Calculated properties

When FeRu$_2$Rh$_9$ (P4/mmm) is calculated with r²SCAN, the net spin moment is 0.00 μB/atom. When BaAgCu$_2$Cl$_6$ (P$\bar{1}$) is calculated with r²SCAN+U+rVV10, the net spin moment is 0.10 μB/atom. When titanium monoxide (Cm) is calculated with r²SCAN+U, the net spin moment is 0.21 μB/atom. We ran r²SCAN+U on Rb4SrNp3O12 (Im-3m) and found that its net spin moment is 0.00 μB/atom. We ran r²SCAN+U+rVV10 on RbMgTiBr$_6$ (C2/c) and found that its net spin moment is 0.11 μB/atom. When Tl$_3$PaPu$_3$S$_8$ (R$\bar{3}$m) is calculated with r²SCAN+rVV10, the net spin moment is 0.00 μB/atom. When VIrGa (P$\bar{6}$2m) is calculated with r²SCAN, the net spin moment is 0.00 μB/atom. When manganese(II) titanate (Cmcm) is calculated with r²SCAN+U, the net spin moment is 0.00 μB/atom. We ran r²SCAN on CrCo (Cm) and found that its net spin moment is 1.20 μB/atom. When ScZr$_3$Fe$_8$ (R3m) is calculated with r²SCAN, the net spin moment is 1.17 μB/atom. When Pd8Ag (I4/mmm) is calculated with r²SCAN, the net spin moment is 0.21 μB/atom. When Gd5Ru2 (C2/c) is calculated with r²SCAN, the net spin moment is 5.31 μB/atom. We ran r²SCAN+rVV10 on C$_{16}$H$_{12}$CuN$_8$ (C2/c) and found that its net spin moment is 0.03 μB/atom. When CuNiMnS$_4$ (Imma) is calculated with r²SCAN, the net spin moment is 0.28 μB/atom. We ran r²SCAN+rVV10 on monoclinic Rb3Mg2USe6 (C2/m) and found that its net spin moment is 0.00 μB/atom. When Rb$_6$CuSi$_2$O$_8$ (P$\bar{1}$) is calculated with r²SCAN, the net spin moment is 0.00 μB/atom. When K$_2$PuI$_4$Cl$_2$ (C2/m) is calculated with r²SCAN+rVV10, the net spin moment is 0.00 μB/atom. When Na2PbNiF6 (C2/m) is calculated with r²SCAN+U, the net spin moment is 0.00 μB/atom. We ran r²SCAN on LiEuAs$_2$O$_7$ (P1) and found that its net spin moment is 0.55 μB/atom. When FeRh4Zn2Ga (P4/mmm) is calculated with r²SCAN, the net spin moment is 0.57 μB/atom. We ran r²SCAN on Cu$_2$(CH$_4$N$_2$S)(CN)$_2$ (P2$_1$) and found that its net spin moment is 0.00 μB/atom. When MnTaTe$_4$ (C2/m) is calculated with r²SCAN+rVV10, the net spin moment is 0.67 μB/atom. We ran r²SCAN on K2Cu5(OH)4Cl8·2H2O (Pc) and found that its net spin moment is 0.03 μB/atom. When Tl4CdPu3O12 (Im-3m) is calculated with r²SCAN+U, the net spin moment is 0.30 μB/atom.